beta-trisilicon tetranitride, defect pair of substitutional C on the Si site and the N vacancy, +1 charge state, on the 3-fold coordinated N site (N–Si = 1.73 Å)
functional: r²SCAN
remark: such values missed their lab check; the frozen core may make Si's shifts 10 to 20% too large
initial-state ΔBE(Si 2p) vs. defect-free crystal (single atom at r = 2.4 Å from defect center): 0.46 eV
initial-state ΔBE(Si 2p) vs. defect-free crystal (single atom at r = 2.5 Å from defect center): 0.51 eV
initial-state Si 2p core-level binding-energy shift relative to the perfect crystal, averaged over 2 atoms 2.9 Å from the defect center: 0.97 eV
initial-state Si 2p core-level binding-energy shift relative to the perfect crystal, averaged over 2 atoms 3.2 Å from the defect center: 0.77 eV
initial-state Si 2p core-level binding-energy shift relative to the perfect crystal, averaged over 2 atoms 3.4 Å from the defect center: 0.68 eV

zincblende GeSi (#216), defect pair of substitutional Sn on the Ge site and a H interstitial defect, -1 charge state in the ordered alloy
functional: r²SCAN
remark: such values missed their lab check; one k-point can split like atoms by about 0.3 eV; the frozen core may make Si's shifts 10 to 20% too large
initial-state ΔBE(Si 2p) vs. defect-free crystal (single atom at r = 0.6 Å from defect center): -0.59 eV
initial-state Si 2p core-level binding-energy shift relative to the perfect crystal, averaged over 3 atoms 3.9 Å from the defect center: -0.31 eV
initial-state Si 2p core-level binding-energy shift relative to the perfect crystal, averaged over 3 atoms 4.0 Å from the defect center: -0.46 eV

alpha-quartz SiO2 (P3221), interstitial Na, charge +1
functional: r²SCAN
remark: such values missed their lab check; the frozen core may make Si's shifts 10 to 20% too large
initial-state Si 2p core-level binding-energy shift relative to the perfect crystal, averaged over 2 atoms 2.8 Å from the defect center: 1.05 eV
initial-state Si 2p core-level binding-energy shift relative to the perfect crystal, averaged over 2 atoms 2.9 Å from the defect center: 1.13 eV
initial-state Si 2p core-level binding-energy shift relative to the perfect crystal, averaged over 2 atoms 3.4 Å from the defect center: 0.95 eV

sinoite (disilicon dinitride oxide), substitutional Sn on the Si site, q = 0
functional: r²SCAN
remark: such values missed their lab check; the frozen core may make Si's shifts 10 to 20% too large
average initial-state Si 2p core-level shift (CLS, binding-energy scale) from pristine bulk for 3 atoms in the shell 3.1 Å from the defect center, lower in value of the shell's 2 environments: -0.10 eV
initial-state ΔE_B(Si 2p) w.r.t. perfect crystal (avg. of 2 atoms at r = 3.1 Å from defect center, higher-valued of 2 site types at this r): -0.05 eV
initial-state Si 2p BE shift vs. pristine bulk (one atom at 3.2 Å from the defect center, lower-valued of 2 distinct environments there): -0.22 eV
initial-state chemical shift of the silicon 2p binding energy, referenced to the perfect lattice, for the atom with the higher value of 2 distinct kinds lying 3.2 Å from the centre of the defect: -0.05 eV
initial-state ΔBE(Si 2p) vs. defect-free crystal (single atom at r = 4.5 Å from defect center): 0.09 eV

elemental silicon, defect pair of Se on a lattice site and Se on a lattice site, q = 0
functional: r²SCAN
remark: such values missed their lab check; one k-point can split like atoms by about 0.3 eV; the frozen core may make Si's shifts 10 to 20% too large
average initial-state Si 2p core-level shift (CLS, binding-energy scale) from pristine bulk for 2 atoms in the shell 3.1 Å from the defect center, lower in value of the shell's 2 environments: 0.57 eV
initial-state ΔE_B(Si 2p) w.r.t. perfect crystal (avg. of 2 atoms at r = 3.1 Å from defect center, higher-valued of 2 site types at this r): 0.64 eV
initial-state Si 2p core-level binding-energy shift relative to the perfect crystal, averaged over 2 atoms 3.2 Å from the defect center: 0.57 eV
initial-state Si 2p core-level binding-energy shift relative to the perfect crystal, averaged over 4 atoms 4.0 Å from the defect center: 0.16 eV
initial-state Si 2p core-level binding-energy shift relative to the perfect crystal, averaged over 4 atoms 4.9 Å from the defect center: 0.02 eV
initial-state Si 2p core-level binding-energy shift relative to the perfect crystal, averaged over 2 atoms 5.0 Å from the defect center: 0.02 eV

4H-carborundum, defect pair of substitutional P on the C site and a F interstitial defect, 4H structure, charge state 0, at the carbon site coordinated by 4 silicon atoms at 1.88 to 1.90 Å
functional: r²SCAN
remark: such values missed their lab check; the frozen core may make Si's shifts 10 to 20% too large
initial-state ΔBE(Si 2p) vs. defect-free crystal (single atom at r = 4.4 Å from defect center): -0.24 eV
initial-state ΔBE(Si 2p) vs. defect-free crystal (single atom at r = 4.7 Å from defect center): -0.20 eV

tetragonal hafnium(IV) silicate (#141), substitutional Al on the Si site, q = -1
functional: r²SCAN
remark: such values missed their lab check; the frozen core may make Si's shifts 10 to 20% too large
initial-state ΔBE(Si 2p) vs. defect-free crystal (single atom at r = 3.6 Å from defect center): -0.27 eV